DFT results

formula & space group & system & method & result \\
\hline
Ca2SSe & R-3m & +1.5% biaxial strain in the (0001) plane, other dimensions held & GGA-PBEsol & static k value 12.6 \\
Zr2Ti2CN & Cmmm, #65 & - & PBEsol+DMFT & maximum PM-phase persistent d-shell moment 0.101 Bohr magnetons; maximum instantaneous local moment of a d shell 1.569 Bohr magnetons; mass enhancement m*/m 1.118 \\
CoFI & P2_1/m, #11 & - & BEEF-vdW & magnetic moment per atom 1.00 μ_B/atom \\
Ni5GaAs & P4/mmm, #123 & - & SevenNet-l3i5 (machine-learned potential) & average volume per atom 12.3 Å3/atom \\